Simulation summary

* Ga₂Rh₄FeMn [P4/mmm]: r²SCAN Mn 3d PDOS per atom integrated over occupied states 5.5, manganese 3d band centre (filled states only, Fermi level at zero) -2.69 eV, Fe 3d PDOS per atom integrated over occupied states 6.4, iron 3d band centre (filled states only, Fermi level at zero) -3.94 eV, Rh 4d PDOS per atom integrated over occupied states 8.4, rhodium 4d band centre (filled states only, Fermi level at zero) -2.86 eV